dissociation of gaseous Ni(OH)2⁻ into Ni(OH)⁻ and OH by ωB97M-V//ωB97X-D3(BJ) (remark: not checked against measurements; a ground state's spin is unsure) → dissociation energy at 0 K 4.66 eV